Simulation summary

Cu (space group Fm-3m), cleavage through a sheet of Sc on Cu sites in the (100) plane, 3.92 Sc per nm² or 1 per 4 primitive cells of the plane, neutral cell, cut between atomic planes 1.79 Å apart
functional: RPBE on rescaled r²SCAN geometries
remark: not checked against measurements
change in work of separation per Sc solute atom vs. the undoped crystal, without surface relaxation: 0.06 eV
ideal cleavage strength (rigid separation, estimated at the opening where the r2SCAN stress peaks): 17.4 GPa
relative change in maximum cleavage stress with respect to the pristine crystal, estimated at the separation where the r²SCAN traction peaks: -4.8 %